non-crystalline In-Ga oxide of metal composition In:Ga = 1:1, In atom (bonded to 6 O at 2.10 to 2.40 Å), undefected host, quenched structure no. 7 | r2SCAN with semicore states (remark: such values missed their lab check, which had only other elements; a learned potential made the glass) | quadrupole coupling constant C_Q of ¹¹⁵In: -155 MHz
the aqueous cleavage of the Ga-As bond of Ga(OH)2(H2O)-AsH2 (a cluster model of GaAs) by water, 3 further explicit waters, in pure water, hydrolysis | DLPNO-CCSD(T)/CBS//B3LYP-D4 plus ωB97M-V/SMD solvation (remark: this method missed its lab check; includes the metal's uptake of water; the metal may hold too few waters) | G(reactant complex) − G(separated reactants) at 25 °C: 4.7 kJ/mol | Gibbs energy ΔG of the post-reactive complex relative to the reactants at infinite separation (25 °C): 12.7 kJ/mol
Si on Ir's site in amorphous Ir45Ta55, mean over sites | RPBE on r2SCAN geometries (remark: the same calculation in r2SCAN missed its lab check; a learned potential made the glass; only 1 site gave a value; sites were chosen for an easy hop of the host's atom) | vacancy-hop activation energy relative to Ir self-diffusion (migration barrier difference minus binding energy): -0.39 eV
Ir adatom on Os(0001) | transition-state theory on r2SCAN+rVV10 (remark: this method missed its lab check on barriers) | Γ_hop per path in the easiest direction at 25 °C: 5.4 s⁻¹ | Γ_hop per path in the easiest direction at 100 °C: 1200 s⁻¹ | Γ_hop per path in the easiest direction at 250 °C: 600000 s⁻¹ | Γ_hop per path in the easiest direction at 400 °C: 1.9e+07 s⁻¹
reaction Rh(Me-amd)(CO)2* → Rh(CO)2* + Me-amd* on Rh(111) precovered with 10.2 Si per nm², 1.57 nm² cell, Me-amd: N,N'-dimethylacetamidinate | harmonic transition-state theory on RPBE//rev-vdW-DF2 (remark: the surface itself rearranges; may be too fast, as any rise to the separated fragments isn't counted) | log10 of the rate constant of the forward reaction in s⁻¹ at 200 °C: 11.7 | log10 of the rate constant of the forward reaction in s⁻¹ at 300 °C: 11.9 | log10 of the rate constant of the forward reaction in s⁻¹ at 400 °C: 12.0 | log10 of the fraction of gas-phase collisions with the surface that lead to reaction at 300 °C: 0.0
SiO₂ in a low-density amorphous state, reaction Si-O + NH3 → Si-NH2 + H-O of one molecule with one Si-O bond, for one representative 1.63 Å Si–O bond, attacked Si coordinated by 4 O, leaving O by 2 Si, Si–O–Si angle 127° | PBE0-D3(BJ) on r2SCAN+rVV10 geometries (remark: not checked against measurements; the glass is a bond-switching model; other bonds change too) | relative energy ΔE of the reactant complex (free gas + empty glass = 0): -0.53 eV
non-crystalline Ga-Zn oxide of metal composition Ga:Zn = 5:1, O atom (neighbours Ga at 1.86 Å (which has 4 O), Ga at 1.87 Å (4 O), Zn at 1.97 Å (4 O); 2.23 Å from the defect) at an O vacancy (charge +2; the missing O was bonded to 2 Ga and 1 Zn; nearest metals Ga at 2.0 Å, Zn at 2.4 Å, Ga at 2.9 Å, Ga at 3.0 Å and Ga at 3.1 Å) | LAK with a full core hole on r2SCAN geometries (remark: such values missed their lab check; a learned potential made the glass; includes a lasting rearrangement of the glass) | defect-induced shift of the same atom's O K-edge onset: 0.20 eV | change in oxygen K-edge X-ray absorption centroid energy from that of the same atom without the defect: -0.07 eV
bare (010)-oriented β-Ga₂O₃ surface, band of the Hf-Cl stretch of Cl bonded to Hf (one mode per cell) at the reacting site after the step HfCl4 → HfCl3* + Cl*, 1.4 nm² supercell | rev-vdW-DF2 (remark: such values missed their lab check in r2SCAN+rVV10; other bonds also changed, which the equation doesn't show; the product may have lower forms) | harm. freq.: 382 1/cm
rutile TiO2 with 2 Ga for Ti and 1 O vacancy in 8 formula units, lowest arrangement found, (110) film clamped to the lattice of RuO2, space group P1, the ideal rutile cell's axes a ≤ b | r2SCAN+rVV10 (remark: not checked against measurements; for one orientation of the dopants; the film keeps a shear from its dopants' order) | lattice parameter a: 4.485 Å | b: 4.497 Å | c-axis length: 3.106 Å
tetragonal NbAs (niobium arsenide) (space group I4₁md), substrate-free layer, 1.13 nm thick, parallel to the (112) plane, 10-atomic-layer slab with inequivalent surfaces, ordered O overlayer adsorbed on the Nb-terminated top at a coverage of 3.2 atoms nm⁻², current in the [11̄0] direction at 300 K, from atomic-sphere projections | DFT-r2SCAN (remark: magnetic here, unlike the bulk, perhaps spuriously; functionals differ widely on its moments; very sensitive to the Fermi level) | ballistic conductance fraction on the O adatoms: 1.1 % | fraction of the ballistic conductance carried by layer 1 from the top (Nb): 23.3 % | fraction of the ballistic conductance carried by layer 2 from the top (As): 2.4 % | fraction of the ballistic conductance carried by layer 3 from the top (Nb): 14.7 % | fraction of the ballistic conductance carried by layer 4 from the top (As): 1.5 % | fraction of the ballistic conductance carried by layer 5 from the top (Nb): 11.0 %
amorphous InGaZnO₄ slab bearing 6.9 OH per square nanometer of surface, band of the rock of CH3 bonded to C (mixed with the C-C stretch of CH3 bonded to C; the 3rd highest in wavenumber of 3 such; 2 modes per cell) at the reacting site after the step O-AlMe(OiPr)* + H2O → O-Al(OH)(OiPr)* + CH4 (earlier: AlMe2(OiPr) monomer binds at O-H and loses Me as CH4), 1.2 nm² supercell | DFT-PBEsol (remark: not checked against measurements; one small patch, and a learned potential made the glass; the product may have lower forms; rough, from few k-points) | IIR per cell (in-plane, x + y): 2.7 km/mol
interfacial Cl at coincident Ru(0001)/w-AlN(0001̄) (N-terminated), area per solute 0.76 nm², supercell with 4:3 surface cells, rotation angle 30°, in-plane strains in AlN of 0.5% and 0.5% | DFT-r2SCAN (remark: this method missed its lab check; an idealized interface, with no sites tried inside the AlN; includes a transfer of charge that parted faces wouldn't have) | ΔW_sep per solute atom (Rice-Wang), solute on the AlN fracture surface, negative for embrittlement: -2.85 eV | change in work of separation per unit area, solute on the AlN fracture surface: -0.60 J/m2
w-AlN with 25% of the cation sites occupied by Mg and 25% by Hf (dopants in fully substituted c-axis columns), stress-free Al₂₄Mg₁₂Hf₁₂N₄₈ supercell, coherent polarization reversal via the layered hexagonal structure | DFT (LDA) (remark: the same calculation in r2SCAN+rVV10 missed its lab check; real films switch at far lower fields) | intrinsic switching field from the maximum slope of the energy path, forward: 6.1 MV/cm | intrinsic coercive field from the maximum slope of the switching path, backward: 6.2 MV/cm
OH-saturated 4H-SiC(0001), each outermost Si carrying one OH, ordered monolayer of the silanetriol C2H8O3Si (O-H* + R-Si(OH)3 → O-Si(OH)2R* + H2O, R = ethyl), coverage 4.07 molecules nm⁻², 1 per surface cell | BEEF-vdW on rev-vdW-DF2 geometries (remark: this kind of calculation missed its lab check; on the hexagonally stacked one of this polytype's two terraces; such changes were mostly too negative; the silanes aren't cross-linked; the uncoated slab has two close forms, which differ in work function) | change in work function after coating, taken as the vacuum-level step with band bending neglected: -0.08 eV
borophosphosilicate glass with three B and two P to 14 Si (modelled as Si28B6P4O75), reaction P=O + HCl → P(Cl)-OH of one molecule with one P=O bond, at one 1.45 Å bond picked for a low transition state and for a low product, with the attacked P bonded to 4 O, and the double bond's O to 1 P | r2SCAN+rVV10 (remark: not checked against measurements; the glass is a bond-switching model) | relative energy ΔE of the reactant complex (free gas + empty glass = 0): -0.61 eV
gas-phase reaction MoO₂(OH)Br + H₂O → MoO₂(OH)₂ + HBr | PW6B95-D3(BJ)//ωB97X-D3(BJ) (remark: the same calculation in ωB97M-V missed its lab check on activation energies) | ΔH‡ (298 K, singlet path, vs. separated reactants): 48.7 kJ/mol